DFT results

crystal  case  theory  remark  result
aluminum nitride (AlN)  Ti-S pair (Ti<sub>Al</sub>–S<sub>N</sub>), charge +1, spin 1/2, about Cs symmetry, nucleus: Al with 3 N at 1.85 to 1.86 Å and 1 S at 2.21 Å, 3.79 Å from the atom with the most spin, mean of 2 alike  DD-PBE0 on HSE06 geometries  -  ²⁷Al quadrupolar coupling constant 11.9 MHz; Voronoi atomic spin population ρ 0.007 electrons
CH<sub>3</sub>CH<sub>2</sub>OH adsorbed on the Mo(110) surface precovered with 10.7 × 10^14 O atoms/cm²  slab area 1.12 × 10⁻¹⁴ cm² per cell  rev-vdW-DF2  the layer has a lower arrangement that the search missed  shortest O–Mo bond length between adsorbate and surface 2.34 Å; intramolecular C–H bond length of the adsorbed species 1.10 Å; d_C–C of the adsorbed species 1.51 Å; intramolecular C–O bond length of the adsorbed species 1.49 Å; intramolecular O–H bond length of the adsorbed species 0.98 Å
bare rutile TiO<sub>2</sub>(110)  ordered monolayer of the phosphonic acid C12H11O3P (R-PO(OH)2 → RPO3H* + H*, R = biphenyl-4-yl, H* on a surface anion), molecular coverage 5.23 nm⁻², 2 per periodic cell  rev-vdW-DF2  this kind of calculation missed its lab check; sensitive to the slab's thickness; such changes were mostly too negative; not every molecule is bonded to the surface; protons moved, so the layer isn't quite the equation's product  WF shift vs. uncoated substrate (flat-band vacuum-level step) -1.79 eV
elementary step AlH(CH<sub>3</sub>)<sub>2</sub>* → Al(CH<sub>3</sub>)<sub>2</sub>* + H* on RuAl(100) (Al termination) with acac pre-adsorbed at 2.5 per nm²  1.61 nm² cell, acac: acetylacetonate  harmonic transition-state theory on optB88-vdW//rev-vdW-DF2  the same calculation in rev-vdW-DF2 missed its lab check on clean surfaces' barriers; the barrier may be too high, as the path starts above the reactants' lowest state; the layer rearranges into a higher form than its reference, and a lower one may exist  log10 of the rate constant of the forward reaction in s⁻¹ at 200 °C -2.8; log10 of the rate constant of the forward reaction in s⁻¹ at 300 °C 0.1; log10 of the rate constant of the forward reaction in s⁻¹ at 400 °C 2.2; log₁₀(k_−1/s⁻¹), reverse step, per site with θ = 1 for each reacting adsorbate, T = 300 °C 0.3; log10 of the reactive sticking probability at 300 °C, assuming no blocking by the layer -5.5
amorphous In-Ga-Zn-O (In:Ga:Zn = 1:4:1)  Ga atom (bonded to 4 O at 1.83 to 1.91 Å), pristine structure from quench run 5  LAK on r²SCAN geometries  such values missed their lab check; a learned potential made the glass; the sign means little, as η is near 1  ⁷¹Ga quadrupole coupling constant (C_Q) -15.5 MHz
Na at the fcc Cu Σ5 (310)[001] symmetric tilt GB  one impurity atom per 0.81 nm²  r2SCAN meta-GGA  only its sign was checked against measurements  Rice-Wang strengthening energy per solute atom (positive = strengthening, negative = embrittling), solute left at its as-cleaved site -0.92 eV; ΔW<sub>sep</sub> (solute at its as-cleaved surface site) -0.18 J/m2
zircon-type ZrSiO<sub>4</sub>  substitutional F on the O site, charge 0, spin 1/2, about Cs symmetry, nucleus: Si with 4 O at 1.62 to 1.63 Å, 3.54 Å from the atom with the most spin  r²SCAN on HSE06 geometries  this charge is never the stable one; the isotropic part lacks core polarization  isotropic HFCC of ²⁹Si -9.85 MHz; anisotropic ²⁹Si hyperfine constant b (A∥ = a + 2b) -0.67 MHz
AlI adsorbed on the P-precovered (5.5 nm⁻²), Al/Co-terminated CoAl(110) surface  slab area 0.91 × 10⁻¹⁴ cm² per cell  RPBE//rev-vdW-DF2  the same calculation in rev-vdW-DF2 missed its lab check on clean surfaces; the program warned about an electronic state  adsorption energy (negative values indicate binding) -2.44 eV; ΔE<sub>ads</sub> relative to the clean surface (positive = weaker adsorption) 0.23 eV